First-principles data

Ag2YTm (Fm-3m), biaxially strained by -0.75% in the (111) plane by MACE-MPA-0 (machine-learned potential) → total energy per atom referenced to zero strain 1.059 meV/atom, mean in-plane stress σ_∥ (positive = tensile) -0.956 GPa
TiSiO4 (C2/m), -1.5% axial strain in the [010] direction by GGA-PBEsol → total energy per atom referenced to zero strain 2.081 meV/atom, uniaxial tensile stress (negative in compression) -4.096 GPa
LuLaSi2O7 (C2), +4.5% shear deformation between [100] and [010] by GGA-PBEsol → total energy per atom referenced to zero strain 3.881 meV/atom, shear stress component 2.055 GPa
GeSi7C8 (P3m1), +2.25% shear strain between [1-100] and [0001] by GGA-PBE → total energy per atom referenced to zero strain 2.587 meV/atom, shear stress component 3.444 GPa
ordered Sn0.1Si0.4Ge0.5 (Imm2), +3% shear deformation between [001] and [100] by GFN1-xTB (tight binding) → total energy per atom referenced to zero strain 2.874 meV/atom, shear stress component 1.284 GPa
Co2PtNi2 (R-3m), +1.6% biaxial strain in the (0001) plane, other dimensions held by GGA-PBEsol (remark: doubtful) → total energy per atom referenced to zero strain 10.36 meV/atom
ordered Sn0.2Si0.8C (Imm2), biaxially strained by -1.5% in the (001) plane by GGA-PBE → total energy per atom referenced to zero strain 6.327 meV/atom, mean in-plane stress σ_∥ (positive = tensile) -5.930 GPa
BaSrTi2O6 (Fm-3m), +3% biaxial strain in the (111) plane by PET-MAD-S 1.6 (machine-learned potential) → total energy per atom referenced to zero strain 24.54 meV/atom, mean in-plane stress σ_∥ (positive = tensile) 10.19 GPa